{"compound": "Ir3Mo", "space_group": "Cmcm", "system": "constrained to the MnIr3 lattice", "method": "HSE06", "density of states N(E) averaged over approximately E_F ± 0.4 eV [states/eV per atom]": 0.420}
{"compound": "cupric sulfide", "space_group": "P3m1", "method": "r2SCAN+SOC", "density of states N(E) averaged over approximately E_F ± 0.4 eV [states/eV per atom]": 0.782}
{"compound": "Ruddlesden–Popper Cr3O10Sr4", "method": "r²SCAN", "remark": "not the ground state; doubtful: the cell may not be fully relaxed", "density of states N(E) averaged over approximately E_F ± 0.4 eV [states/eV per atom]": 0.435, "maximum atom-resolved spin moment [μ_B]": 2.133}
{"compound": "Fe6NiPt5", "space_group": "Immm", "method": "r²SCAN", "density of states N(E) averaged over approximately E_F ± 0.4 eV [states/eV per atom]": 0.623, "DOS spin polarization near E_F [%]": -54.65, "maximum atom-resolved spin moment [μ_B]": 3.256}
{"compound": "Hf2NbTe6", "space_group": "P-31c", "method": "HSE06+D3(BJ)", "density of states N(E) averaged over approximately E_F ± 0.4 eV [states/eV per atom]": 0.381}
{"compound": "Mo2S3Ta2Te5", "space_group": "P3m1", "system": "constrained to the Mo2V2S3Te5 lattice", "method": "vdW-DF2", "density of states N(E) averaged over approximately E_F ± 0.4 eV [states/eV per atom]": 0.486, "DOS spin polarization near E_F [%]": -1.90, "maximum atom-resolved spin moment [μ_B]": 0.232}
{"compound": "LaMnAl6", "space_group": "P4/mmm", "system": "spins alternating (110) planes", "method": "HSE06", "density of states N(E) averaged over approximately E_F ± 0.4 eV [states/eV per atom]": 0.384, "maximum atom-resolved spin moment [μ_B]": 3.422}
{"compound": "Co5CuTa6", "space_group": "Immm", "method": "PBEsol", "density of states N(E) averaged over approximately E_F ± 0.4 eV [states/eV per atom]": 0.988, "DOS spin polarization near E_F [%]": -0.09, "maximum atom-resolved spin moment [μ_B]": 1.323}
{"compound": "CrNi3Te4", "space_group": "R3m", "system": "spin spiral, turn angle 120°", "method": "r²SCAN", "density of states N(E) averaged over approximately E_F ± 0.4 eV [states/eV per atom]": 0.761, "maximum atom-resolved spin moment [μ_B]": 2.735}
{"compound": "Cu2Ga2HfZr", "space_group": "P-6m2", "system": "ordering with P-6m2 symmetry, 50% of pairs unlike", "method": "r²SCAN", "density of states N(E) averaged over approximately E_F ± 0.4 eV [states/eV per atom]": 0.604}
{"compound": "Cu9NiPt2", "space_group": "Cmmm", "system": "+4.5% (001) biaxial strain", "method": "MS-PBEl", "density of states N(E) averaged over approximately E_F ± 0.4 eV [states/eV per atom]": 0.542}
{"compound": "Pt6Ta7", "space_group": "R-3m", "system": "-1% [11-20] uniaxial strain", "method": "HSE06", "density of states N(E) averaged over approximately E_F ± 0.4 eV [states/eV per atom]": 0.497}
{"compound": "NiPd9Sb2", "space_group": "P4/mmm", "method": "PBEsol", "density of states N(E) averaged over approximately E_F ± 0.4 eV [states/eV per atom]": 1.003, "DOS spin polarization near E_F [%]": -26.51, "maximum atom-resolved spin moment [μ_B]": 0.693}
{"compound": "Al3Ni2Ru4Ti3", "space_group": "P-3m1", "system": "ordering with P-3m1 symmetry, 67% of pairs unlike", "method": "LDA", "density of states N(E) averaged over approximately E_F ± 0.4 eV [states/eV per atom]": 0.494}
{"compound": "La4Pd3Rh", "space_group": "P-1", "system": "+1% (001) biaxial strain", "method": "HSE06", "density of states N(E) averaged over approximately E_F ± 0.4 eV [states/eV per atom]": 0.573, "strain energy [meV atom⁻¹]": 1.480, "average in-plane normal stress (+ tensile, − compressive) [GPa]": 0.907}
{"compound": "Al7Pd2Y3", "space_group": "R-3m", "system": "-1% [0001] uniaxial strain", "method": "r²SCAN", "density of states N(E) averaged over approximately E_F ± 0.4 eV [states/eV per atom]": 0.451, "strain energy [meV atom⁻¹]": 1.129, "uniaxial normal stress (compression negative) [GPa]": -1.796}
{"compound": "σ-Ta2Al", "space_group": "P42/mnm", "system": "+1% uniaxial strain along [100]", "method": "optPBE-vdW", "density of states N(E) averaged over approximately E_F ± 0.4 eV [states/eV per atom]": 0.646}
{"compound": "La2SbSe", "space_group": "R-3m", "method": "r²SCAN", "density of states N(E) averaged over approximately E_F ± 0.4 eV [states/eV per atom]": 0.426, "energy relative to the ordered P4/mmm structure [meV atom⁻¹]": -13.94}
{"compound": "Ti2TaMoCo12", "space_group": "Fmm2", "method": "PBEsol", "density of states N(E) averaged over approximately E_F ± 0.4 eV [states/eV per atom]": 1.264, "DOS spin polarization near E_F [%]": -25.13, "maximum atom-resolved spin moment [μ_B]": 0.791}
{"compound": "Ta4MoRuC2N4", "space_group": "Cm", "system": "+1.5% biaxial strain in the (001) plane, other dimensions held", "method": "AM05", "density of states N(E) averaged over approximately E_F ± 0.4 eV [states/eV per atom]": 0.444, "strain energy [meV atom⁻¹]": 9.804, "average in-plane normal stress (+ tensile, − compressive) [GPa]": 8.903}
{"compound": "BaCuIO6", "space_group": "P312", "method": "BEEF-vdW", "density of states N(E) averaged over approximately E_F ± 0.4 eV [states/eV per atom]": 0.546}
{"compound": "silver orthoarsenate", "space_group": "P-43n", "system": "-1% (001) biaxial strain", "method": "PBEsol", "density of states N(E) averaged over approximately E_F ± 0.4 eV [states/eV per atom]": 0.317, "strain energy [meV atom⁻¹]": 0.846, "average in-plane normal stress (+ tensile, − compressive) [GPa]": -0.845}
{"compound": "CoNi2RuSi8", "space_group": "R-3m", "system": "at a pressure of 12 GPa", "method": "HISS", "density of states N(E) averaged over approximately E_F ± 0.4 eV [states/eV per atom]": 0.179}
{"compound": "OSc4Zr", "space_group": "C2/c", "system": "+4.5% [100] uniaxial strain", "method": "PBEsol", "density of states N(E) averaged over approximately E_F ± 0.4 eV [states/eV per atom]": 1.183, "strain energy [meV atom⁻¹]": 13.80, "uniaxial normal stress (compression negative) [GPa]": 5.056}